Computed values

At the r²SCAN level, cubic TaC (tantalum carbide) (Fm-3m, cubic) (under uniaxial tension along [110], all other stress components relaxed) (remark: past the first instability in r2SCAN) shows an interatomic distance of the most elongated Ta-C neighbor pair at 25% strain in tension of 2.462 Å, an interatomic distance of the most elongated Ta-C neighbor pair at 27.5% strain in tension of 2.489 Å, an interatomic distance of the most elongated Ta-C neighbor pair at 30% strain in tension of 2.517 Å, an interatomic distance of the most elongated Ta-C neighbor pair at 32.5% strain in tension of 2.547 Å, an interatomic distance of the most elongated Ta-C neighbor pair at 35% strain in tension of 2.577 Å and an interatomic distance of the most elongated Ta-C neighbor pair at 37.5% strain in tension of 2.607 Å.